When trigonal Mo2RhS2Se4 (P3m1) is calculated with optB88-vdW, the formation energy from the elements is -0.50 eV per atom.